First-principles data

compound; case; theory; internuclear distance of the scissile P–O bond to the leaving group [angstrom]
the intermediate in the aqueous cleavage of the P-O bond of PO(OH)2-OPO(OH)2 (a cluster model of phosphosilicate glass) by H3PO4; "3 further explicit waters, etchant at 1 mol/L, associative path; at this point: adduct"; B3LYP-D4/C-PCM; 1.771